Simulation summary

Formula & Symmetry & System & Theory & Result \\
\hline
As1 Ge1 Ir1 & Pmn21 & - & HSE06 & calculated minimum direct energy gap 0.83 eV; calculated band gap including spin-orbit coupling 0.32 eV \\
As2 K2 Pt1 & Cmcm & - & HSE06 & calculated minimum direct energy gap 0.86 eV \\
Be1 Ga2 O4 & P-3m1 & - & HSE06 & calculated minimum direct energy gap 5.04 eV \\
H6 Na1 Pb1 Rh1 & F-43m & - & r²SCAN & calculated minimum direct energy gap 2.16 eV \\
C5 N5 Pb2 Re1 & Imm2 & - & HSE06 & calculated minimum direct energy gap 1.70 eV \\
KBCH6 & R3m & - & r²SCAN & calculated minimum direct energy gap 5.87 eV \\
Ba1 Ge1 Mg1 & Pnma & - & HSE06 & calculated minimum direct energy gap 0.35 eV \\
F3 I2 Na1 O4 & C2/m & - & r²SCAN & calculated minimum direct energy gap 3.86 eV \\
BaPt(CN)4 & P4/mmm & - & HSE06 & calculated minimum direct energy gap 3.49 eV \\
NbPO5 & Pc & no spin & r²SCAN & calculated minimum direct energy gap 2.54 eV \\
Li2Si4O9 & R3 & - & r2SCAN+rVV10 & calculated minimum direct energy gap 6.08 eV \\
Cl1 Sb1 Te1 & P3m1 & - & HSE06 & calculated minimum direct energy gap 1.53 eV \\